Computed values

Formula; Case; Functional; Remark; Φ_bare [eV]
clean Cu(111); ordered monolayer of the thiol C8H18S (R-SH → RS* + ½ H2, R = octyl), molecular coverage 5.21 nm⁻², 2 per periodic cell; r²SCAN+rVV10 on rev-vdW-DF2 geometries; not checked against measurements; 4.95
clean Mo(110); ordered monolayer of the sulfonic acid C4H10O3S (R-SO3H → RSO3* + ½ H2, R = butyl), molecular coverage 4.09 nm⁻², 2 per periodic cell; optB88-vdW on rev-vdW-DF2 geometries; "not checked against measurements; noisy by about 0.05 eV"; 4.85